Calculated properties

Crystal	Symmetry	Method	ΔE_f [eV/atom]
Sc4TiN5	R-3m	r2SCAN	-2.13
NaLuTi2O6	Pmn21	r2SCAN	-3.30